DFT results

Formula	Space group	System	Theory	Remark	Q (V_Os mechanism, equilibrium, Os-rich, from the most stable site) [eV]	Q (V_Os mechanism, equilibrium, Al-rich, from the most stable site) [eV]
cubic OsAl	No. 221	solute Hf atoms, rich limits set by the pure elements or spontaneous vacancies, ignoring other compounds	DFT (r2SCAN)	this method missed its lab check; this route is in doubt	5.65	3.36